DFT results

According to WC, ZrSn2GeO8 [Pm] has a CBM effective mass of 0.27 m0.

According to DFT-LDA, Zn3Cd3S4Se2 [P3m1] has a CBM effective mass of 0.11 m0.

According to DFT (PBEsol), BiSc2SbSe2Te4 [Pm] has a CBM effective mass of 0.39 m0.

According to DFT-LDA, NbTaNa2O6 [C2] (remark: doubtful) has a CBM effective mass of 2.25 m0.

According to DFT (r2SCAN), zirconia (ZrO2) [P4_2/nmc] has a CBM effective mass of 0.83 m0.

According to LDA (VWN), a 2D sheet of r-boron nitride (3L) has a CBM effective mass of 0.49 m0.

At the PBE+D3(BJ) level, a 2D sheet of copper(I) iodide (CuI) [P4/nmm] (1 layer thick) shows a CBM effective mass of 0.35 m0.

At the PBE+D3(BJ) level, CdCaCl4 [C2/m] shows a CBM effective mass of 0.49 m0.